First-principles data

Substitutional germanium on the tin site (4-fold site) in BaIr2Sn2 (Cmme) (1 out of 12) was studied in PET-OMat-S (machine-learned potential), where its substitution energy equals 0.03 eV.

Substitutional tantalum on the titanium site in Ge6MoTi2 (C222) (1 out of 8) was studied in HSE06 (remark: doubtful: it includes the strain energy of another functional's geometry), where its substitution energy equals 0.52 eV.

Within HSE06+D3(BJ), substitutional yttrium on the zirconium site in S2Zr (P63mc) (1 out of 8) (remark: doubtful: it includes the strain energy of another functional's geometry) is found to have a substitution energy of 0.82 eV.

Within PET-OMat-S (machine-learned potential), substitutional bismuth on the lead site in OPb (I4/m) (1 out of 12) (remark: doubtful: it includes the strain energy of another functional's geometry) is found to have a substitution energy of 0.56 eV.

Substitutional gold on the platinum site (8-fold site) in AsPt3Y (I4mm) (1 out of 15) was studied in PET-OMat-S (machine-learned potential), where its substitution energy equals 0.90 eV.

Substitutional osmium on the ruthenium site in F6PdRu (R-3) (1 out of 4) was studied in r²SCAN (remark: doubtful: the cells may be in different spin or electronic states, so their differences needn't come from the stated change), where its substitution energy equals 0.29 eV.

Within r²SCAN, substitutional nickel on the rhodium site in A15 Cr3Rh (1 out of 8) is found to have a substitution energy of -0.01 eV.

Substitutional manganese on the titanium site in IrScTi (P31m) (1 out of 9) was studied in r²SCAN, where its substitution energy equals 0.24 eV.

Within PBEsol, substitutional tin on the silicon site (site 4 of 4) in ordered Si3.5Ge2.5C (C2) (1 out of 21) is found to have a substitution energy of 0.62 eV.

P substituting for Cu in chalcopyrite CuAlS2 (I-42d) (1 in 8) was studied in PBEsol, where its substitution energy equals 3.00 eV.

Substitutional cadmium on the gallium site in Ca3GaO (Pm-3m) (1 out of 8) was studied in SevenNet-l3i5 (machine-learned potential), where its substitution energy equals 0.44 eV.

Within r2SCAN-L, substitutional scandium on the aluminum site in Al2Pd (Fm-3m) (1 out of 16) is found to have a substitution energy of 0.06 eV.

Within HSE06, substitutional aluminum on the germanium site in stannite CoCu2GeS4 (1 out of 4) (remark: not the ground state; doubtful: it includes the strain energy of another functional's geometry) is found to have a substitution energy of -1.20 eV.

Substitutional niobium on the zirconium site (next to 1 Al, 12 Ni and 3 Zr) in AlNi8Zr3 (Cm) (1 out of 9) was studied in optPBE-vdW (remark: doubtful: it includes the strain energy of another functional's geometry), where its substitution energy equals 1.01 eV.

Within MS-B86bl, substitutional gold on the zinc site (site 2 of 6) in MgSe5Te2Zn6 (R3m) (1 out of 18) (remark: doubtful: it includes the strain energy of another functional's geometry) is found to have a substitution energy of 1.19 eV.

Zr substituting for Sr (site 3 of 3) in Sr3CaRu2O9 (P21/c) (1 in 12) was studied in PBEsol (remark: not the ground state; doubtful: the cell isn't fully relaxed), where its substitution energy equals -2.06 eV.

Within r²SCAN, Mg substituting for In (site 2 of 5) in In5GaP3As3 (Pm) (1 in 10) is found to have a substitution energy of 0.12 eV.

Substitutional germanium on the antimony site (site 2 of 4) in ordered Sb2Se0.5Te2.5 (R3m) (1 out of 16) was studied in HSE06+D3(BJ) (remark: doubtful: it includes the strain energy of another functional's geometry), where its substitution energy equals 0.15 eV.

Within PBEsol, substitutional tungsten on the hafnium site (site 3 of 4) in ordered HfTa0.25Nb0.75N2 (Pm) (1 out of 8) is found to have a substitution energy of 3.05 eV.

Within r²SCAN, substitutional beryllium on the cobalt site in Co2Si2Zr (I4/mmm) (1 out of 10) is found to have a substitution energy of 0.88 eV.

Zn substituting for Ag in stannite Ag2CdGeSe4 (I-42m) (1 in 8) was studied in PBEsol, where its substitution energy equals -0.50 eV.

Within r2SCAN+D3(BJ)-ATM, substitutional palladium on the titanium site (site 1 of 2) in La4O12Ti3 (R-3) (1 out of 6) is found to have a substitution energy of 8.92 eV.

Substitutional chlorine on the sulfur site (site 2 of 2) in AgS2SeY4 (P2/m) (1 out of 8) was studied in LDA (remark: doubtful: it includes the strain energy of another functional's geometry), where its substitution energy equals 1.70 eV.

Within GAM, substitutional sodium on the calcium site in Ca2CuGa4Pt3 (P-4m2) (1 out of 8) (remark: doubtful: it includes the strain energy of another functional's geometry) is found to have a substitution energy of 0.99 eV.